{"formula": "Y5Ir4Cu", "sg": "P4/mmm", "xc": "DFT-r2SCAN", "Fermi-level density of states [per eV per atom]": 0.34}
{"formula": "tetragonal Bi5InSr2", "sg": "No. 139", "xc": "r²SCAN+rVV10", "N(E_F) with SOC [per eV per atom]": 0.64}
{"formula": "tetragonal In3AuLa4", "sg": "No. 123", "xc": "DFT-r2SCAN", "unscreened intraband plasma energy [eV]": 3.54, "minimum Drude plasma frequency over polarization directions [eV]": 3.45, "first (lowest) plasmon energy [eV]": 11.54, "−ε_1/ε_2 at 633 nm": 0.22, "percentage of solar radiation absorbed by an opaque slab [%]": 40, "luminous transmittance of a 10 nm thick film [%]": 24}
{"formula": "monoclinic PuYRb2O4", "sg": "No. 10", "xc": "DFT-r2SCAN", "d_NN(Y–O) [angstrom]": 2.32, "d_NN(Pu–O) [angstrom]": 2.38, "d_NN(Rb–O) [angstrom]": 2.91}
{"formula": "tetragonal Pd6ZrSr", "sg": "No. 123", "xc": "DFT-r2SCAN", "interband contribution to ε_2 at 3 eV": 13, "interband contribution to ε_2 at 5 eV": 8.8}
{"formula": "monoclinic GaCoY2", "sg": "No. 11", "xc": "DFT-r2SCAN", "electric field gradient V_zz at Co [×10²¹ V/m²]": -6.77, "Co-site field-gradient asymmetry parameter": 0.09, "magnitude of C_Q(Co) [MHz]": 68.8, "highest ν_NQR(Co) [MHz]": 14.7, "electric field gradient V_zz at Ga [×10²¹ V/m²]": 4.50, "Ga-site field-gradient asymmetry parameter": 0.49}
{"formula": "Y2RhIrSi2", "sg": "Pmc21", "xc": "DFT-r2SCAN", "unscreened intraband plasma energy [eV]": 2.68, "minimum Drude plasma frequency over polarization directions [eV]": 2.26, "first (lowest) plasmon energy [eV]": 17.00, "percentage of solar radiation absorbed by an opaque slab [%]": 52, "luminous transmittance of a 10 nm thick film [%]": 29, "bandwidth of hyperbolic dispersion [eV]": 0.00}
{"formula": "orthorhombic ZrCo2Si", "sg": "No. 63", "xc": "DFT-r2SCAN", "antiferromagnetic ordering temperature [K]": 537, "magnetic transition temperature (MFA) [K]": 742, "θ_CW [K]": -343, "bandwidth of the spin-wave dispersion [meV]": 484, "largest spin-wave velocity [km/s]": 99, "slowest magnon speed [km/s]": 72}
{"formula": "tetragonal Pd3MgSr2As4", "sg": "No. 115", "xc": "DFT-r2SCAN", "small-sphere absorption in water over the 400–700 nm range [μm²/μm³]": 25, "small-sphere absorption in water over the 700–1350 nm range [μm²/μm³]": 8.6}
{"formula": "K5CmMo4O16", "sg": "P2/m", "xc": "r²SCAN shifted to the HSE06 gap", "absorption threshold for vertical transitions at α = 1 μm⁻¹ [eV]": 5.14, "computed excess of the optical onset over the energy gap [eV]": 0.14, "absorption threshold for vertical transitions at α = 10 μm⁻¹ [eV]": 5.38, "direct-transition absorption coefficient α(589 nm) [per μm]": 0.00, "ideal solar cell efficiency for a 0.5 μm thick absorber with direct absorption only [%]": 0.0}
{"formula": "rhombohedral IrInSe3", "sg": "No. 148", "xc": "r²SCAN shifted to the HSE06 gap", "zero-frequency electronic refractive index": 3.70, "high-frequency dielectric constant ε_∞": 13.7, "refractive index n (λ = 589 nm)": 4.72, "long-wavelength refractive-index anisotropy": 0.022, "double refraction for 589 nm light": 0.004, "absorption threshold for vertical transitions at α = 1 μm⁻¹ [eV]": 1.32}
{"formula": "monoclinic LaSbAs2", "sg": "No. 8", "xc": "DFT-HSE06", "computed E_gap [eV]": 0.0}
{"formula": "monoclinic V6C5", "sg": "No. 12", "xc": "DFT-r2SCAN", "Fermi-level density of states [per eV per atom]": 0.56}
{"formula": "NiMnTeS", "sg": "R3m", "xc": "r²SCAN+rVV10", "total magnetic moment per atom [μ_B/atom]": 0.0}
{"formula": "orthorhombic Ga4In2Ba", "sg": "No. 71", "xc": "DFT-r2SCAN", "mean Bader basin volume V_Bader of Ba [Å^3]": 26.5, "mean Bader basin volume V_Bader of In [Å^3]": 26.8, "mean Bader basin volume V_Bader of Ga [Å^3]": 22.6}
{"formula": "hexagonal Cu3SeS", "sg": "No. 186", "xc": "DFT-r2SCAN", "d_NN(Cu–S) [angstrom]": 2.22, "d_NN(Cu–Se) [angstrom]": 2.45}